Calculated properties

We ran r2SCAN meta-GGA on LiBC3 (space group Cmmm) and found that its E_compound − E_competing phases is 77 meV atom⁻¹, its cohesion energy is 6.31 eV/atom and its density of states at the Fermi level is 0.042 per eV per atom.
We ran HSE06 hybrid DFT on magnesium sulphate (space group I4_1/amd) and found that its E_compound − E_competing phases is 85 meV atom⁻¹.
We ran r²SCAN+U on CdNi2F7 (space group C2/c) and found that its E_compound − E_competing phases is 35 meV atom⁻¹.
We ran r²SCAN+rVV10 on Cs2Li2Al3Cl13 (space group P1) and found that its E_compound − E_competing phases is 33 meV atom⁻¹.
We ran r2SCAN meta-GGA on NaBaNbTcO6 (space group F-43m) and found that its E_compound − E_competing phases is 15 meV atom⁻¹.
When Li2Ba2BeSi5O14 (space group C2) is calculated with r2SCAN meta-GGA, the E_compound − E_competing phases is 29 meV atom⁻¹.
We ran r2SCAN meta-GGA on CsBa2InPa2O9 (space group P-3m1) and found that its E_compound − E_competing phases is 11 meV atom⁻¹.
When Ni2CuAl5 (space group R3m) is calculated with r2SCAN meta-GGA, the E_compound − E_competing phases is 26 meV atom⁻¹.